Simulation summary

Formula  System  Method  Total dipole moment [D]  Lowest harmonic vibrational frequency [cm⁻¹]
gaseous CdBr2  from the crystalline phase in P63mc with Z_prim = 2  rev-vdW-DF2  0.00  61